Calculated properties

Within DFT-PBE, HfWO5 (I4mm) (on the lattice of TiWO5) (remark: doubtful) is found to have an orientationally averaged effective hole mass (harmonic average) of 1.548 m_0.